HSE06 hybrid DFT run on ordered Hf0.25Ti0.25Zr0.5O2 (No. 111), -1.5% uniaxial deformation along [001] finished: theoretical E_gap = 5.03 eV
PBE+D3(BJ) run on Al2TeSe (R3m) finished: theoretical E_gap = 0.84 eV
BLYP run on Cd3HgS4 (Cmmm) (remark: doubtful: so small a gap may close between the k-points) finished: theoretical E_gap = 0.03 eV
HSE06@PBE run on AlB3N4 (No. 44), under an applied pressure of 6 GPa finished: theoretical E_gap = 4.66 eV
DFT (PBE) run on Co-Ni-Cu-Al compound CoNiCuAl3 (No. 6), (010) in-plane biaxial strain of -2.25%, no out-of-plane cell relaxation finished: theoretical E_gap = 0.00 eV
DFT (PBEsol) run on tungsten nickel silicide WNiSi (No. 38) finished: theoretical E_gap = 0.00 eV
DFT-LDA run on yttrium gallium nitride YGa2N3 (No. 15), in the YSc2N3 lattice finished: theoretical E_gap = 0.78 eV
WC run on Ag-In compound AgIn (No. 221), in the AgCd lattice finished: theoretical E_gap = 0.00 eV
DFT (PBE) run on silver bismuth oxide AgBiO3 (No. 148), (0001) in-plane biaxial strain of -2.4%, no out-of-plane cell relaxation finished: theoretical E_gap = 0.00 eV; vs measured: unstrained AgBiO3 (R-3): optical gap 0.87 eV (diffuse reflectance)
GW (G0W0 from PBE) run on Bi2InGaO6 (P-6m2) finished: theoretical E_gap = 2.05 eV
WC run on Ge6PbSi5 (No. 156) finished: theoretical E_gap = 0.00 eV
r2SCAN meta-GGA run on Ga2SeS (P-6m2) finished: theoretical E_gap = 1.51 eV
PBEsol+D3 run on AsAu2O8P (No. 5), (001) in-plane biaxial strain of +1.5%, no out-of-plane cell relaxation finished: theoretical E_gap = 1.53 eV
DFT (PBE) run on HfTaMoC3 (C2/c), -2% uniaxial strain along [010] finished: theoretical E_gap = 0.00 eV
DFT (PBEsol) run on hafnium iridium nickel silicide HfIr2NiSi4 (No. 6), (010) in-plane biaxial strain of +1.6%, no out-of-plane cell relaxation finished: theoretical E_gap = 0.00 eV
HSEsol run on cuprite-type Ag2O finished: theoretical E_gap = 1.15 eV; vs measured: band gap 1.2 eV
DFT (PBE) run on magnesium hafnium oxide MgHf2O5 (No. 63), +2.25% uniaxial deformation along [001] finished: theoretical E_gap = 5.07 eV
HSE06+D3(BJ) run on Mg6SSe5 (No. 156) finished: theoretical E_gap = 3.62 eV
AM05 run on AgInBi2O7 (I-4m2), at 2.5 GPa finished: theoretical E_gap = 0.00 eV
r2SCANh+D4 run on lanthanum oxide La2O3 (No. 191), relaxed from P321 finished: theoretical E_gap = 2.68 eV; vs measured: La2O3 (hexagonal, P-3m1): band gap 5.8 eV
DFT-LDA run on ClCuInN (No. 160) finished: theoretical E_gap = 0.00 eV
optB86b-vdW run on cobalt silver aluminum arsenide Co2Ag2AlAs (No. 156) finished: theoretical E_gap = 0.00 eV
HSE06@PBE run on ordered Ba0.5Ca0.5ZrO3 (No. 123) finished: theoretical E_gap = 5.12 eV
GW (G0W0 from PBEsol) run on zincblende OZn finished: theoretical E_gap = 1.97 eV; vs measured: band gap 3.27 eV (zinc blende)